Computed values

a (0001)-oriented MoPt3Ni3 surface in P63/m, no. 176 (slab thickness = 8.6 Å) was studied in vdW-DF2, where its D(E) averaged from about 0.2 eV below to about 0.2 eV above EF equals 1.050 states/eV per atom. Within rev-vdW-DF2, F_N (site 2 of 2) in Ta5CN4 in P-6m2, no. 187 (site fraction 1/16) (remark: doubtful: it includes the strain energy of another functional's geometry) is found to have a ΔE_sub of 2.53 eV.